At the r²SCAN level, Ti3Ta5Ir8Cu3Si8 (Amm2) shows a density ρ of 11.83 g cm⁻³, an E_compound − E_competing phases of 131 meV/atom and an E_coh of 6.63 eV/atom.